Computed values

r2SCAN run on monoclinic ordered Sn₃.₅Ge₂.₅Pb in Cm finished: cell volume per atom = 31.4 Å³ per atom
PBEsol run on Na2LiAu3C6 in R32 finished: cell volume per atom = 19.5 Å³ per atom